DFT results

When Si₆CSn₄Ge in P1 (at 2 GPa) is calculated with HSE06, the theoretical E_g is 0.37 eV. We ran HSE06 on Sc4Ag2HgAl in R-3m and found that its theoretical E_g is 0.00 eV. We ran HSE06 on Sr₂Au₆Sn in Fm3̄m and found that its theoretical E_g is 0.00 eV. When C₁₀H₆F₆N₂O₂ in P1̄ (at 6 GPa) is calculated with HSE06+D3(BJ) (remark: doubtful: the cell isn't fully relaxed), the theoretical E_g is 3.71 eV.